Computed values

| Compound | Space group | Case | Functional | Remark | Result |
|---|---|---|---|---|---|
| AsMgPSn | Cc | - | HSE06 | - | hole effective mass m_h* harmonically averaged over directions 0.259 m0 |
| FeLi2Nb2Pb2Ru | P-4m2 | 1/1 superlattice | PBEsol | - | hole effective mass m_h* harmonically averaged over directions 0.992 m0 |
| BaPRb | F-43m | - | r²SCAN | doubtful | hole effective mass m_h* harmonically averaged over directions 1.269 m0 |
| Ag4SSe4Si2Te | Cm | 1/1 superlattice | LAK | - | hole effective mass m_h* harmonically averaged over directions 0.773 m0; median ħω of optical transitions 5.129 eV |
| BiCl2O4PbSbSn | Cm | 2/2 superlattice | LAK | doubtful | hole effective mass m_h* harmonically averaged over directions 1.604 m0 |
| K6OSSe | P3m1 | 1/1 superlattice | PBEsol | - | hole effective mass m_h* harmonically averaged over directions 1.373 m0; polycrystalline shear modulus in the Voigt-Reuss-Hill approximation 12.86 GPa; E_VRH 32.14 GPa; frequency of the highest optical mode at Γ in the computed cell 311.1 cm-1; median ħω of optical transitions 5.543 eV; Poisson's ratio from the Hill-averaged bulk and shear moduli 0.249 |
| PS2Te | P1 | - | PBEsol | - | hole effective mass m_h* harmonically averaged over directions 1.297 m0 |
| PbO | Pmn21 | - | GLLB-SC | - | hole effective mass m_h* harmonically averaged over directions 2.198 m0 |
| C2MgN4Zn | R-3m | 1/1 superlattice | HSE06 | doubtful | hole effective mass m_h* harmonically averaged over directions 1.328 m0 |
| BaN4Sn2Sr | P2221 | 2/2 superlattice | HSE06 | - | hole effective mass m_h* harmonically averaged over directions 1.134 m0 |
| Fr2PtH2 | I4/mmm | - | vdW-DF2 | doubtful | hole effective mass m_h* harmonically averaged over directions 3.264 m0 |
| Na2SSeSr | P-3m1 | 4/4 superlattice | r²SCAN | - | hole effective mass m_h* harmonically averaged over directions 0.889 m0 |